We ran HSE06 on Fr₃OI [P6₃/mmc, no. 194] (remark: doubtful: it includes the strain energy of another functional's geometry) and found that its ΔHf is -1.24 eV per atom.
When SrCd6Ag4 [P-6m2] is calculated with HSE06, the ΔHf is -0.13 eV per atom.
We ran SevenNet-0 (machine-learned potential) on TiTaIn₂ [P4/mmm, no. 123] and found that its ΔHf is 0.04 eV per atom.
We ran HSE06 on NbSiSb [P4/nmm, no. 129] (remark: doubtful: it includes the strain energy of another functional's geometry) and found that its ΔHf is -0.54 eV per atom.
We ran r2SCAN-L on W₂SeTe₃ [Pm, no. 6] (remark: doubtful: it includes the strain energy of another functional's geometry) and found that its ΔHf is -0.22 eV per atom.
When Nb2WRuO8 [Cmmm] is calculated with r2SCAN, the ΔHf is -2.25 eV per atom.
When K₂BF₆ [Cm, no. 8] is calculated with HSE06 (remark: doubtful: it includes the strain energy of another functional's geometry), the ΔHf is -2.57 eV per atom.
We ran HSE06 on CrFe₂Pd₈ [C2/m, no. 12] (remark: not the ground state; doubtful: it includes the strain energy of another functional's geometry) and found that its ΔHf is -0.31 eV per atom.
When Y₄Ru₄Ga [C2/m, no. 12] is calculated with HSE06 (remark: doubtful: it includes the strain energy of another functional's geometry), the ΔHf is -0.47 eV per atom.
When Sr₂Au₂Bi [P4/mbm, no. 127] is calculated with LDA, the ΔHf is -0.78 eV per atom.
When Zr₃TiNb₂Sn₂Pb [Amm2, no. 38] is calculated with PBEsol, the ΔHf is -0.27 eV per atom.
We ran TPSS on Cd2SeTe [Pmn21] (remark: doubtful: it includes the strain energy of another functional's geometry) and found that its ΔHf is -0.49 eV per atom.